Calculated properties

Ac2Zn2O5 (space group Pnma) was studied in r²SCAN+U, where its cell volume per atom equals 15 A^3/atom.
Within DFT (PBEsol), MnAlSi (space group P4/nmm) is found to have a rigidity modulus of 148 GPa and an elastic modulus of 349 GPa.